Simulation summary

1. BiIO4 [Pca21, orthorhombic], point defect Pb_Bi: r2SCAN+rVV10 with HSE06 band edges (remark: further charges may be stable) PL FWHM (300 K, electron capture, initial charge 0) 0.58 eV
2. MgSe2Zn [R3m, rhombohedral], point defect Li_Mg: r2SCAN+rVV10 with HSE06 band edges (remark: further charges may be stable) unpaired-spin count for q = 0 1, unpaired-spin count for q = -1 0.00
3. CaPtP [Pmc21]: DFT-r2SCAN volume per atom 19.7 Å³/atom
4. Te8V5 [C2/m, monoclinic], (001) surface, terminated by half a layer of V, with Te beneath: r2SCAN+rVV10 vacuum work function 5.14 eV
5. Ag2GaAlO4 [P-3m1], (11-20) surface, ending in Ag2GaAlO4 over Ag2GaAlO4: DFT-r2SCAN direction-averaged surface stress (tensile positive) 1.1 N/m
6. CuAuGa2O4 [P-6m2], Ga on Cu's site, in the growth that favours it most: r2SCAN with HSE06 band edges (remark: further charges may be stable) ΔH_f (E_F = E_VBM + E_g/2) 3.29 eV
7. BaMg5Bi4 [P-3m1], K on Ba's site: DD-RSH-CAM charge-state transition level (0/1-) referenced to the VBM 0.00 eV, charge-state transition level (0/1-) under the CBM 0.56 eV
8. BO3SbSr3 [P63/mmc, hexagonal], point defect C_Sb: r2SCAN with HSE06 band edges charge-state transition level (2+/1+) referenced to the VBM 0.19 eV, charge-state transition level (2+/1+) under the CBM 2.73 eV, charge-state transition level (1+/0) referenced to the VBM 0.96 eV, charge-state transition level (1+/0) under the CBM 1.96 eV, charge-state transition level (0/1-) referenced to the VBM 1.65 eV, charge-state transition level (0/1-) under the CBM 1.28 eV
9. Ca2LaNbO6 [R3, rhombohedral], point defect Eu_Ca, Wyckoff site 3a, x = 0, y = 0, z = 0: r2SCAN with HSE06 band edges ZPL position for hole capture by a center of charge 0 3.16 eV, reorganization energy for hole capture by the q = 0 defect 0.82 eV, average phonon energy ⟨ħω⟩ for hole trapping at a defect of charge 0 58 meV, Huang–Rhys factor (lower bound) for hole capture in the 0 charge state 14.3, classical activation energy for non-radiative capture of a hole by the defect with charge 0 1.66 eV, luminescence band maximum for radiative capture of a hole by the defect with charge 0 2.33 eV
10. AlNO2Zn2 [Cmc21, orthorhombic], point defect N_O, equilibrated with the crystal's decomposition phases: r2SCAN with HSE06 band edges ΔH_f (E_F = E_VBM + E_g/2) 1.23 eV
11. β-N4Si3 [P63/m, hexagonal], P_Si-Si_N complex: PBE0 (remark: P_Si–Si_N(-1) can rearrange into a lower defect; P_Si–Si_N(-2) can rearrange into a lower defect; P_Si–Si_N can rearrange into a lower defect) charge-state transition level (1-/2-) referenced to the VBM 5.29 eV
12. PRhSb [P21/c, monoclinic], point defect Se_P: r2SCAN with HSE06 band edges (remark: further charges may be stable) unpaired-spin count for q = +1 0.00, unpaired-spin count for q = 0 1